When CaLaCuGa in F-43m is calculated with PET-MAD-S 1.6 (machine-learned potential) (remark: without LO-TO splitting), the highest optical phonon frequency at Γ is 173 cm-1.

We ran DFT (PBEsol) on Y3Pd2Sn3 in P-62m (remark: without LO-TO splitting) and found that its highest optical phonon frequency at Γ is 182 cm-1.